{"compound": "tetragonal BeCd3S4(100) surface", "space_group": "I-42m", "system": "slab thickness = 8.4 Å", "method": "hybrid DFT (HSE06)", "surface energy γ [J/m²]": 1.10}
{"compound": "trigonal La3SSb2(10-10) surface", "space_group": "P-3m1", "system": "slab thickness = 7.7 Å", "method": "DFT (r2SCAN)", "surface energy γ [J/m²]": 1.25}